GFN1-xTB (tight binding) predicts that monoclinic Al2Ga2NAs3 in Cm (remark: without LO-TO splitting) has a highest optical phonon frequency at Γ of 400 cm⁻¹. HSE06 hybrid DFT predicts that trigonal MgCd5S2Te4 in P3m1 (at 6 GPa) (remark: without LO-TO splitting) has a highest optical phonon frequency at Γ of 412 cm⁻¹. r2SCAN meta-GGA predicts that monoclinic Cu2Te2S in C2/m (-3% biaxial strain in the (001) plane) (remark: without LO-TO splitting) has a highest optical phonon frequency at Γ of 304 cm⁻¹. PET-OMAD-S (machine-learned potential) gives hexagonal Ca2Zn2SiAs in P-6m2 (remark: without LO-TO splitting) a highest optical phonon frequency at Γ of 329 cm⁻¹. r2SCAN meta-GGA predicts that Hf2MoSiC4 in P3m1 (remark: without LO-TO splitting) has a highest optical phonon frequency at Γ of 782 cm⁻¹. rev-vdW-DF2 gives rhombohedral PtN2O2 in R-3m (+3% biaxial strain in the (0001) plane) (remark: without LO-TO splitting) a highest optical phonon frequency at Γ of 2427 cm⁻¹. r2SCAN meta-GGA gives cubic ScCdPd4 in F-43m (on the lattice of ScCdNi4) (remark: without LO-TO splitting) a highest optical phonon frequency at Γ of 508 cm⁻¹. DFT (PBEsol) predicts that rhombohedral Zr2Ir3In2 in R-3m (remark: without LO-TO splitting) has a highest optical phonon frequency at Γ of 209 cm⁻¹.